Simulation summary

* BaPbNb₂N₂O₄ (space group I4mm): r2SCAN (remark: doubtful: the cell and its end members may not have kept one structure) ΔH_mix relative to PbNbNO₂ (I4cm) and BaNbNO₂ (I4cm) 2.048 meV atom⁻¹